DFT results

InGaZnO4 (amorphous), In atom (with a share of the trapped electrons; neighbours O at 2.14, 2.19, 2.25, 2.32 and 2.40 Å; nearest metal Zn at 2.73 Å; 2.82 Å from the defect) at interstitial H (charge -1; as a hydroxyl; nearest metals Zn at 2.4 Å, Zn at 2.6 Å, In at 2.8 Å, In at 2.8 Å and In at 2.9 Å)
functional: HSE06 ΔSCF on r2SCAN geometries
remark: not checked against measurements; a learned potential made the glass; it may ionize in a larger cell; metals trap two of the electrons, and in HSE06 such forms are almost never as stable as charge +1; without the cell's charged background, about 0.2 eV higher per unit of positive charge
core-level In 3d binding-energy shift (relative to its element's mean in the defect-free film): -1.00 eV

α-cristobalite SiO2 (101) with silanol number α_OH = 4.9 nm⁻² (single silanols), C atom (in a molecule with no bond to the surface; bonded to H and 2 C; one of 5 alike) of intact adsorbed aniline, areal coverage of 0.61 per square nanometer
functional: PBEsol ΔSCF on r2SCAN+rVV10 geometries
remark: its lab check passed, but had no case like this
core-level C 1s binding energy (from the vacuum level of the adsorbate-free surface, calibrated to one measured line): 290.24 eV